Simulation summary

Calculations on BeLa2Sb2Te in P-6m2, No. 187 with DFT (PBE) yield a volume per atom of 39 Å³/atom.
Calculations on Pd2Cu in Cmcm, No. 63 (at a pressure of 8 GPa) with MACE-MPA-0 (machine-learned potential) yield a volume per atom of 14 Å³/atom.